Simulation summary

| Formula | Symmetry | Case | Theory | Remark | Result |
|---|---|---|---|---|---|
| monoclinic ordered TiSi$_{0.5}$Ge$_{1.5}$ | C2, monoclinic | (100) slab, 4.3 Å thick film | LDA | - | electronic density of states near the Fermi level (within about 0.2 eV) 0.722 states/eV per atom |
| orthorhombic MoB | - | (001) slab, 4.6 Å thick film | PW91 | - | electronic density of states near the Fermi level (within about 0.2 eV) 0.802 states/eV per atom |
| tetragonal Mn$_2$Sb | P4/nmm, tetragonal | (100) slab, 7.7 Å thick film | PBEsol | not the ground state | electronic density of states near the Fermi level (within about 0.2 eV) 0.927 states/eV per atom; spin polarization around the Fermi energy -12.03 %; maximum atom-resolved spin moment 3.377 μ_B |
| Ta2NbN3 | P-62m | (10-10) surface, 8.9 Å film | PBE | - | electronic density of states near the Fermi level (within about 0.2 eV) 0.524 states/eV per atom |
| orthorhombic ordered Hf$_{0.5}$Ti$_{0.5}$Si | Pmc2$_1$, orthorhombic | - | vdW-DF-cx | - | electronic density of states near the Fermi level (within about 0.2 eV) 0.266 states/eV per atom |
| Pt | - | film with its surfaces parallel to the (111) planes, thickness ≈ 14 Å, Au substituted for the outermost Pt | PW91 | - | electronic density of states near the Fermi level (within about 0.2 eV) 1.216 states/eV per atom |
| TiMoCo2Si2 | Pmn21 | (100) surface, 3.6 Å film | revPBE | - | electronic density of states near the Fermi level (within about 0.2 eV) 1.216 states/eV per atom |
| rhombohedral Al$_2$CS | R3m, rhombohedral | (11$\bar{2}$0) slab, 8.5 Å thick film | PBE | - | electronic density of states near the Fermi level (within about 0.2 eV) 0.257 states/eV per atom |
| tetragonal WMnAs | P4/nmm, tetragonal | (100) slab, 9.4 Å thick film | PBE | doubtful | electronic density of states near the Fermi level (within about 0.2 eV) 1.006 states/eV per atom |
| rhombohedral NbBSi$_2$ | R3m, rhombohedral | (11$\bar{2}$0) slab, 7.8 Å thick film | PBEsol | - | electronic density of states near the Fermi level (within about 0.2 eV) 0.532 states/eV per atom |
| vacancy-ordered double perovskite Rb$_2$WCl$_6$ | Fm$\bar{3}$m, cubic | (111) slab, 22.7 Å thick film | PBEsol | - | electronic density of states near the Fermi level (within about 0.2 eV) 1.181 states/eV per atom |
| PtCuAl4 | Cmme | (110) surface, 6.7 Å film | PBE | - | electronic density of states near the Fermi level (within about 0.2 eV) 0.474 states/eV per atom |
| Fe | - | film with its surfaces parallel to the (111) planes, around 10 Å in thickness | PBE | - | electronic density of states near the Fermi level (within about 0.2 eV) 1.554 states/eV per atom; spin polarization around the Fermi energy 18.85 %; maximum atom-resolved spin moment 1.546 μ_B |
| MnFeCl4 | C2/m | sheet, 2 layers | LDA | - | electronic density of states near the Fermi level (within about 0.2 eV) 0.759 states/eV per atom; spin polarization around the Fermi energy -97.91 %; maximum atom-resolved spin moment 4.484 μ_B |
| hcp Cu | - | (0001) slab, 4.1 Å thick film | r2SCAN | - | electronic density of states near the Fermi level (within about 0.2 eV) 0.338 states/eV per atom |
| tetragonal CaBe$_2$Ge$_2$ | P4/nmm, tetragonal | - | PBEsol | - | electronic density of states near the Fermi level (within about 0.2 eV) 0.166 states/eV per atom |